DFT (PBEsol) run on cubic VFe4Au [F-43m] (remark: doubtful) finished: density of states N(E) averaged over approximately E_F ± 0.4 eV = 0.756 states/eV per atom, spin polarisation of the electronic states near the Fermi level = -12.54 %, highest spin magnetic moment among all atomic sites = 1.862 μB
SOGGA11 run on Fe3Al [Fm-3m], Cd substituting for Fe (next to 8 Fe), 1 in 24 finished: density of states N(E) averaged over approximately E_F ± 0.4 eV = 1.159 states/eV per atom, spin polarisation of the electronic states near the Fermi level = -15.30 %, highest spin magnetic moment among all atomic sites = 2.302 μB
DFT-LDA run on cubic SrLaCoH6 [F-43m], (110) slab, 5.1 Å film finished: calculated E_g = 0.0 eV
HSE06 hybrid DFT run on triclinic Cd3Tl2Sb3 [P-1], phosphorus-for-antimony substitution (next to 3 Cd and 1 Sb), 1 in 12 finished: calculated maximum gap around the Fermi energy = 0.399 eV, calculated ε(lowest unoccupied) − ε(highest occupied) = 0.399 eV